We ran r2SCAN+rVV10 on the etch step (*Ge)3Ge(OH) + H2O(g) + NH3(g) → (*Ge)2Ge(OH)2 + *GeH + NH3(g) (H2O breaking the Ge-Ge back bond, with NH3 as the proton's relay) on Ge(111), with one H on each top Ge atom (1.25 nm² cell) (remark: its k-points omit Γ, so the gap may be too wide) and found that its lowest unoccupied level of the slab (after the step, with any gaseous product gone, relative to vacuum) is -3.31 eV.